Calculated properties

MgZnPdO4 (Imma)
functional: r2SCAN
ΔHf: -1.6 eV per atom

Br4K2Pt (P4/mmm, tetragonal)
functional: r2SCAN+rVV10
√⟨u²⟩ per Cartesian component for K at 0 K: 0.068 angstrom
√⟨u²⟩ per Cartesian component for Pt at 0 K: 0.039 angstrom
√⟨u²⟩ per Cartesian component for Br at 0 K: 0.053 angstrom